{"formula": "NbV4Ge", "sg": "Cmmm", "xc": "revTPSS", "remark": "doubtful: it includes the strain energy of another functional's geometry", "mixing energy relative to V5Ge and Nb5Ge in the Cmmm structure [meV atom⁻¹]": 54.83}
{"formula": "SnGe3O4", "sg": "P1", "case": "+2.25% isotropic strain within the (001) plane", "xc": "rVV10", "volume per atom [Å³ per atom]": 18}
{"formula": "CdAg2SiSe3Te", "sg": "Cm", "xc": "hybrid DFT (HSE06)", "shortest center-to-vertex distance in the Ag coordination polyhedron [Å]": 2.659, "maximum first-shell Ag–neighbour separation r_max [Å]": 2.781}
{"formula": "SrTiF6", "sg": "Fm-3m", "xc": "DFT (r2SCAN)", "remark": "doubtful", "electron effective mass m* [m_0]": 5.63}
{"formula": "Cu6As2O6SeS", "sg": "R3", "xc": "DFT (PBEsol)", "lowest Γ-point phonon frequency excluding acoustic modes (imaginary reported as negative) [cm-1]": -51.72}
{"formula": "ScYAl2N4", "sg": "P2/m", "xc": "DFT (PBEsol)", "remark": "without LO-TO splitting", "top zone-centre optical mode [cm-1]": 676}
{"formula": "Ag3NaCl3Br", "sg": "P4/mmm", "xc": "DFT (r2SCAN)", "static k value": 11}
{"formula": "Sn2OBr2", "sg": "C2/m", "xc": "vdW-DF", "remark": "doubtful: it relaxed to a cell whose proportions differ from the given one's by over 8%", "volume per atom [Å³ per atom]": 34}
{"formula": "Au2BrI", "sg": "P42cm", "xc": "HSE06+D3(BJ)", "remark": "doubtful: it relaxed to a cell whose proportions differ from the given one's by over 8%", "incompressibility [GPa]": 19}
{"formula": "V2BaO6", "sg": "Pbam", "xc": "hybrid DFT (HSE06)", "lowest Γ-point phonon frequency excluding acoustic modes (imaginary reported as negative) [cm-1]": 58.97}
{"formula": "BVO4", "sg": "I41/amd", "xc": "DFT (PBEsol)", "volume per atom [Å³ per atom]": 8}
{"formula": "Ti2ZrN", "sg": "Cmmm", "xc": "SevenNet-l3i5 (machine-learned potential)", "volume per atom [Å³ per atom]": 15}